Calculated properties

pair of neutral Hf and Pb atoms in vacuum, lowest-energy spin-unrestricted solution found
functional: scalar-relativistic MP2
remark: unlike r2SCAN's
net number of unpaired spins at a separation of 1.2 Å: 2
net number of unpaired spins at a separation of 1.5 Å: 0.00